Simulation summary

RPBE + Boltzmann transport with electron-phonon scattering predicts that L10 PtZn (remark: the same calculation in r2SCAN missed its lab check on Hall coefficients for a constant mean free path) has a 295 K ordinary Hall coeff. (low field, B along a, − for electrons, + for holes) of -0.062 ×10⁻¹⁰ m³/C, a 295 K low-field ordinary Hall coefficient (B along c, electrons negative, holes positive) of 1.93 ×10⁻¹⁰ m³/C, an orientation-averaged normal Hall coefficient at 295 K (low field, negative for n-type conduction) of 0.603 ×10⁻¹⁰ m³/C and a phonon-limited Hall mobility at 295 K from direction-averaged transport coefficients of 17 cm²/Vs.

HSE06 + Boltzmann transport with a constant mean free path predicts that Mg2Ir5GaB2 (P4/mbm) (r2SCAN structure) (remark: the same calculation in r2SCAN missed its lab check) has a 295 K ordinary Hall coeff. (low field, B along a, − for electrons, + for holes) of 2.67 ×10⁻¹⁰ m³/C, a 295 K low-field ordinary Hall coefficient (B along c, electrons negative, holes positive) of 2.15 ×10⁻¹⁰ m³/C and an orientation-averaged normal Hall coefficient at 295 K (low field, negative for n-type conduction) of 2.50 ×10⁻¹⁰ m³/C.